Calculated properties

At the DD-PBE0 on HSE06 geometries level, a nearest-neighbor C_N–C_N pair in wurtzite AlN [P6_3mc] (charge +1, spin 1/2, about Cs symmetry, nucleus: N with 4 Al at 1.86 to 1.90 Å, 3.16 Å from the atom with the most spin, mean of 2 alike) (remark: this charge is never the stable one) shows an isotropic part of the nitrogen-14 hyperfine tensor of 4.49 MHz, a nitrogen-14 anisotropic hyperfine parameter (A∥ − a)/2 of 1.33 MHz, a ¹⁴N nuclear quadrupole coupling constant of -0.32 MHz and a Voronoi spin population of the atom of 0.023 electrons.